- cubic BeSe(110)/orthorhombic PtGeSe(010): r2SCAN+rVV10 with HSE06 band edges hole barrier from BeSe into PtGeSe -0.82 eV, electron barrier from PtGeSe into BeSe 1.62 eV
- B-ended AlB2(0001)–Ga(010) interface: r2SCAN+rVV10 W_sep 2.08 J/m², adhesion energy Wad (capped at twice the metal's surface energy) 2.08 J/m², interfacial spacing d 1.98 Å
- cubic Nb3Sn(100)/cubic BeS(100) contact: r2SCAN+rVV10 with HSE06 band edges (remark: this method failed a lab check: a barrier's change between two metals on one substrate) Ec − EF at the interface 1.52 eV, EF − Ev at the interface 2.56 eV
- Fd-3m TiW(111) [bcc (111)] on R-3m KNdTe2(0001): r2SCAN+rVV10 (remark: this method failed a lab check: work of separation) W_sep 1.03 J/m²
- cubic Co2MnSi(110) on top of cubic GaN(110): r2SCAN+rVV10 shortest film–substrate distance 1.99 Å, interface dipole 0.05 eV
- amorphous La0.6Al0.4O1.5 on monolayer MoS2: r2SCAN with hybrid band edges (remark: a learned potential made the glass; this method failed its lab check) electron barrier from MoS2 into La0.6Al0.4O1.5 3.421 eV, hole barrier from MoS2 into La0.6Al0.4O1.5 0.458 eV
- hexagonal NiSb(10-10) on top of orthorhombic PdSi(011): r2SCAN+rVV10 W_sep 1.52 J/m², shortest film–substrate distance 2.25 Å, Φ(NiSb) − Φ(PdSi) -0.12 eV
- P in place of Si at the interface of NiSi(010) on Si(001), 0.84×10¹⁴ per cm²: r2SCAN (remark: an idealized interface; this method failed its lab check) dopant segregation energy (interface minus Si bulk) -0.71 eV, segregation energy E_seg from the NiSi interior -0.63 eV, electron barrier change due to interface doping, ΦBn(doped) − ΦBn(clean) -0.03 eV
- MoSi2(110)/Si(111) interface with Bi substituted for Si, incorporated dose: 0.49x10^14 at/cm2: r2SCAN (remark: the contact is strongly strained; an idealized interface; this method failed its lab check) dopant segregation energy (interface minus Si bulk) -0.91 eV, segregation energy E_seg from the MoSi2 interior -3.72 eV
- O (interstitial) at the boundary between the Si0.5Ge0.5 layer and the underlying Si(001), incorporated dose: 1.69x10^14 at/cm2: HSE06 (remark: the alloy is an ordered stand-in) dopant segregation energy (interface minus Si bulk) -0.09 eV, segregation energy E_seg from the Si0.5Ge0.5 interior 0.03 eV, partitioning energy (bulk Si0.5Ge0.5 minus bulk Si) -0.11 eV, band line-up shift (Si0.5Ge0.5 minus Si) 0.07 eV
- MoIr3 contact to diamond(001): r2SCAN with HSE06 band edges (remark: this method failed its lab check) Ec − EF at the interface 4.41 eV, EF − Ev at the interface 0.89 eV
- F-43m InP(100) on F-43m CuBr(100), fit 2: r2SCAN+rVV10 with HSE06 band edges (remark: not checked against measurements) hole barrier from InP into CuBr -0.27 eV, electron barrier from CuBr into InP -1.08 eV